r²SCAN+rVV10 predicts that initially bare Al(111), after adsorbing 10.9 I per nm² (0.83 nm² cell) (remark: a rebuilt layer, which a real surface needn't reach) has a mean Bader charge before the modification (surface Al bonded to 1 I of the added atoms) of 0.01 e, a mean Bader charge after the modification (surface Al bonded to 1 I of the added atoms) of 0.31 e, a mean length of the intact back bonds to Al before the modification (surface Al bonded to 1 I of the added atoms) of 2.834 Å and a mean length of the intact back bonds to Al after the modification (surface Al bonded to 1 I of the added atoms) of 2.807 Å.

r²SCAN+rVV10 predicts that the surface obtained by adsorbing 10.0 HCl per nm² on bare a-HfO2 (lateral cell area of 1.20 nm²) (remark: a rebuilt layer, which a real surface needn't reach; one patch of a glass that a learned potential made) has a mean Bader charge before the modification (lifted surface Hf bonded to 6 Cl of the added atoms) of 2.67 e and a mean Bader charge after the modification (lifted surface Hf bonded to 6 Cl of the added atoms) of 2.46 e.

r²SCAN+rVV10 gives a rearranged OH-bearing amorphous Al2O3 surface at an adsorbed HCl coverage of 1.8 nm⁻² (lateral cell area of 1.11 nm²) (remark: a rebuilt layer, which a real surface needn't reach; one patch of a glass that a learned potential made) a mean Bader charge before the modification (surface Al bonded to 1 Cl of the added atoms) of 2.58 e, a mean Bader charge after the modification (surface Al bonded to 1 Cl of the added atoms) of 2.57 e, a mean length of the intact back bonds to O before the modification (surface Al bonded to 1 Cl of the added atoms) of 1.855 Å and a mean length of the intact back bonds to O after the modification (surface Al bonded to 1 Cl of the added atoms) of 1.850 Å.

r²SCAN+rVV10 predicts that an initially bare wurtzite ZnO(10-10) slab with 4.5 adsorbed HBr per nm² (lateral cell area of 1.34 nm²) has a mean Bader charge before the modification (surface Zn bonded to 1 Br of the added atoms) of 1.24 e, a mean Bader charge after the modification (surface Zn bonded to 1 Br of the added atoms) of 1.22 e, a mean length of the intact back bonds to O before the modification (surface Zn bonded to 1 Br of the added atoms) of 1.888 Å and a mean length of the intact back bonds to O after the modification (surface Zn bonded to 1 Br of the added atoms) of 1.993 Å.

r²SCAN+rVV10 predicts that a rearranged OH-bearing amorphous InGaZnO4 surface at an adsorbed HF coverage of 3.4 nm⁻² (lateral cell area of 1.16 nm²) (remark: a rebuilt layer, which a real surface needn't reach; one patch of a glass that a learned potential made) has a mean Bader charge before the modification (surface In bonded to 1 F of the added atoms) of 1.96 e, a mean Bader charge after the modification (surface In bonded to 1 F of the added atoms) of 2.02 e, a mean length of the intact back bonds to O before the modification (surface In bonded to 1 F of the added atoms) of 2.137 Å and a mean length of the intact back bonds to O after the modification (surface In bonded to 1 F of the added atoms) of 2.179 Å.

r²SCAN+rVV10 gives initially bare bixbyite In2O3(111), after replacing 1.7 O per nm² by S (1.78 nm² cell) a mean Bader charge before the modification (surface In bonded to 1 S of the added atoms) of 1.91 e, a mean Bader charge after the modification (surface In bonded to 1 S of the added atoms) of 1.80 e, a mean length of the intact back bonds to O before the modification (surface In bonded to 1 S of the added atoms) of 2.185 Å and a mean length of the intact back bonds to O after the modification (surface In bonded to 1 S of the added atoms) of 2.176 Å.

r²SCAN+rVV10 predicts that a rearranged form of bare β-Ga2O3(010), after replacing 0.7 O per nm² by S (lateral cell area of 1.37 nm²) has a mean Bader charge before the modification (surface Ga bonded to 1 S of the added atoms) of 1.92 e, a mean Bader charge after the modification (surface Ga bonded to 1 S of the added atoms) of 1.74 e, a mean length of the intact back bonds to O before the modification (surface Ga bonded to 1 S of the added atoms) of 1.964 Å and a mean length of the intact back bonds to O after the modification (surface Ga bonded to 1 S of the added atoms) of 1.965 Å.

r²SCAN+rVV10 predicts that a rearranged OH-bearing amorphous SiO2 surface at an adsorbed HF coverage of 5.5 nm⁻² (lateral cell area of 1.45 nm²) (remark: a rebuilt layer, which a real surface needn't reach; one patch of a glass that a learned potential made) has a mean Bader charge before the modification (surface Si bonded to 1 F of the added atoms) of 3.35 e, a mean Bader charge after the modification (surface Si bonded to 1 F of the added atoms) of 3.36 e, a mean length of the intact back bonds to O before the modification (surface Si bonded to 1 F of the added atoms) of 1.629 Å and a mean length of the intact back bonds to O after the modification (surface Si bonded to 1 F of the added atoms) of 1.613 Å.

r²SCAN+rVV10 predicts that initially clean diamond(100)-(2×1) with symmetric dimers after adsorption of 19.8 H atoms per nm² (lateral cell area of 1.01 nm²) (remark: a rebuilt layer, which a real surface needn't reach; r2SCAN+rVV10's magnetism here may be an artefact) has a mean Bader charge before the modification (surface C bonded to 1 H of the added atoms) of -0.04 e, a mean Bader charge after the modification (surface C bonded to 1 H of the added atoms) of 0.01 e, a mean length of the intact back bonds to C before the modification (surface C bonded to 1 H of the added atoms) of 1.469 Å and a mean length of the intact back bonds to C after the modification (surface C bonded to 1 H of the added atoms) of 1.563 Å.

r²SCAN+rVV10 predicts that the clean (110) surface of rutile-phase TiO2 following HF adsorption to a coverage of 0.9 molecules/nm² (lateral cell area of 1.15 nm²) (remark: sensitive to the slab's thickness) has a mean Bader charge before the modification (surface Ti bonded to 1 F of the added atoms) of 2.33 e, a mean Bader charge after the modification (surface Ti bonded to 1 F of the added atoms) of 2.40 e, a mean length of the intact back bonds to O before the modification (surface Ti bonded to 1 F of the added atoms) of 1.911 Å and a mean length of the intact back bonds to O after the modification (surface Ti bonded to 1 F of the added atoms) of 2.005 Å.

r²SCAN+rVV10 predicts that HF/AlN(10-10) (1.1 molecules nm⁻² adsorbed on the clean surface) (lateral cell area of 0.93 nm²) has a mean Bader charge before the modification (surface Al bonded to 1 F of the added atoms) of 2.43 e, a mean Bader charge after the modification (surface Al bonded to 1 F of the added atoms) of 2.54 e, a mean length of the intact back bonds to N before the modification (surface Al bonded to 1 F of the added atoms) of 1.810 Å and a mean length of the intact back bonds to N after the modification (surface Al bonded to 1 F of the added atoms) of 1.889 Å.

r²SCAN+rVV10 gives initially bare β-Si3N4(10-10), after adsorbing 6.8 HCl per nm² (1.32 nm² cell) (remark: a rebuilt layer, which a real surface needn't reach) a mean Bader charge before the modification (lifted surface Si bonded to 3 Cl of the added atoms) of 3.11 e and a mean Bader charge after the modification (lifted surface Si bonded to 3 Cl of the added atoms) of 3.06 e.

r²SCAN+rVV10 gives hydroxylated monoclinic ZrO2(-111), with 4.5 bridging OH per nm², after adsorbing 6.0 HF per nm² (1.33 nm² cell) (remark: a rebuilt layer, which a real surface needn't reach) a mean Bader charge before the modification (surface O bonded to 1 H of the added atoms) of -1.28 e, a mean Bader charge after the modification (surface O bonded to 1 H of the added atoms) of -1.26 e, a mean length of the intact back bonds to Zr before the modification (surface O bonded to 1 H of the added atoms) of 2.159 Å and a mean length of the intact back bonds to Zr after the modification (surface O bonded to 1 H of the added atoms) of 2.294 Å.

r²SCAN+rVV10 predicts that Cl-adsorbed Ge(100) (θ = 12.5 Cl/nm², clean starting surface: p(2×2), buckled dimers) (lateral cell area of 1.28 nm²) (remark: a rebuilt layer, which a real surface needn't reach) has a mean Bader charge before the modification (surface Ge bonded to 1 Cl of the added atoms) of 0.00 e, a mean Bader charge after the modification (surface Ge bonded to 1 Cl of the added atoms) of 0.49 e, a mean length of the intact back bonds to Ge before the modification (surface Ge bonded to 1 Cl of the added atoms) of 2.495 Å and a mean length of the intact back bonds to Ge after the modification (surface Ge bonded to 1 Cl of the added atoms) of 2.464 Å.

r²SCAN+rVV10 gives the clean Ni(110) surface after uptake of 2.9 H atoms/nm² (lateral cell area of 0.68 nm²) (remark: its electronic state is in doubt) a mean Bader charge before the modification (surface Ni bonded to 1 H of the added atoms) of -0.01 e, a mean Bader charge after the modification (surface Ni bonded to 1 H of the added atoms) of 0.08 e, a mean length of the intact back bonds to Ni before the modification (surface Ni bonded to 1 H of the added atoms) of 2.430 Å and a mean length of the intact back bonds to Ni after the modification (surface Ni bonded to 1 H of the added atoms) of 2.436 Å.

r²SCAN+rVV10 gives the chlorine-terminated (100) surface of Si0.5Ge0.5 in the 2×1 reconstruction, each dimer atom singly capped, following adsorption of 19.6 oxygen atoms per square nanometer (lateral cell area of 1.23 nm²) (remark: a rebuilt layer, which a real surface needn't reach; one random arrangement of the alloy) a mean Bader charge before the modification (surface Si bonded to 3 O of the added atoms) of 0.44 e, a mean Bader charge after the modification (surface Si bonded to 3 O of the added atoms) of 2.94 e, a mean length of the intact back bonds to Ge before the modification (surface Si bonded to 3 O of the added atoms) of 2.392 Å and a mean length of the intact back bonds to Ge after the modification (surface Si bonded to 3 O of the added atoms) of 2.366 Å.

r²SCAN+rVV10 gives Si(111) bearing one Cl per top Si atom, following adsorption of 3.5 Cl per nm² (lateral cell area of 1.15 nm²) (remark: a rebuilt layer, which a real surface needn't reach) a mean Bader charge before the modification (lifted surface Si bonded to 1 Cl of the added atoms) of 0.06 e, a mean Bader charge after the modification (lifted surface Si bonded to 1 Cl of the added atoms) of 0.85 e, a mean length of the intact back bonds to Si before the modification (lifted surface Si bonded to 1 Cl of the added atoms) of 2.349 Å and a mean length of the intact back bonds to Si after the modification (lifted surface Si bonded to 1 Cl of the added atoms) of 2.408 Å.

r²SCAN+rVV10 gives initially bare Cu(111), after adsorbing 13.7 N per nm² (0.66 nm² cell) (remark: a rebuilt layer, which a real surface needn't reach) a mean Bader charge before the modification (lifted surface Cu bonded to 2 N of the added atoms) of -0.01 e, a mean Bader charge after the modification (lifted surface Cu bonded to 2 N of the added atoms) of 0.57 e, a mean length of the intact back bonds to Cu before the modification (lifted surface Cu bonded to 2 N of the added atoms) of 2.512 Å and a mean length of the intact back bonds to Cu after the modification (lifted surface Cu bonded to 2 N of the added atoms) of 2.665 Å.

r²SCAN+rVV10 predicts that the TiN(100) surface carrying 11.2 adsorbed fluorine atoms per nm², with no adsorbates beforehand (lateral cell area of 0.71 nm²) (remark: the slab may be too thin) has a mean Bader charge before the modification (surface Ti bonded to 1 F of the added atoms) of 1.84 e, a mean Bader charge after the modification (surface Ti bonded to 1 F of the added atoms) of 2.10 e, a mean length of the intact back bonds to N before the modification (surface Ti bonded to 1 F of the added atoms) of 2.092 Å and a mean length of the intact back bonds to N after the modification (surface Ti bonded to 1 F of the added atoms) of 2.169 Å.

r²SCAN+rVV10 gives HF/InP(110) (0.7 molecules nm⁻² adsorbed on the clean surface) (lateral cell area of 1.47 nm²) a mean Bader charge before the modification (surface In bonded to 1 F of the added atoms) of 0.87 e, a mean Bader charge after the modification (surface In bonded to 1 F of the added atoms) of 1.25 e, a mean length of the intact back bonds to P before the modification (surface In bonded to 1 F of the added atoms) of 2.512 Å and a mean length of the intact back bonds to P after the modification (surface In bonded to 1 F of the added atoms) of 2.566 Å.

r²SCAN+rVV10 gives the clean Ru(0001) surface after uptake of 1.3 S atoms/nm² (lateral cell area of 0.76 nm²) a mean Bader charge before the modification (surface Ru bonded to 1 S of the added atoms) of -0.06 e, a mean Bader charge after the modification (surface Ru bonded to 1 S of the added atoms) of 0.08 e, a mean length of the intact back bonds to Ru before the modification (surface Ru bonded to 1 S of the added atoms) of 2.656 Å and a mean length of the intact back bonds to Ru after the modification (surface Ru bonded to 1 S of the added atoms) of 2.704 Å.

r²SCAN+rVV10 gives originally bare MgO(100) in which 0.7 O per nm² were replaced by 2 Br apiece (lateral cell area of 1.41 nm²) a mean Bader charge before the modification (surface Mg bonded to 1 Br of the added atoms) of 1.74 e, a mean Bader charge after the modification (surface Mg bonded to 1 Br of the added atoms) of 1.74 e, a mean length of the intact back bonds to O before the modification (surface Mg bonded to 1 Br of the added atoms) of 2.094 Å and a mean length of the intact back bonds to O after the modification (surface Mg bonded to 1 Br of the added atoms) of 2.093 Å.

r²SCAN+rVV10 gives a rearranged OH-bearing amorphous Ta2O5 surface at an adsorbed HF coverage of 1.6 nm⁻² (lateral cell area of 1.27 nm²) (remark: one patch of a glass that a learned potential made) a mean Bader charge before the modification (surface O bonded to 1 H of the added atoms) of -1.20 e, a mean Bader charge after the modification (surface O bonded to 1 H of the added atoms) of -1.24 e, a mean length of the intact back bonds to Ta before the modification (surface O bonded to 1 H of the added atoms) of 1.948 Å and a mean length of the intact back bonds to Ta after the modification (surface O bonded to 1 H of the added atoms) of 2.100 Å.